PBE+D3(BJ) run on GaInNSb (11-20) surface in No. 156, 7.7-Å-thick slab (remark: doubtful: it includes the strain energy of another functional's geometry) finished: surface formation energy = 0.4 J m⁻²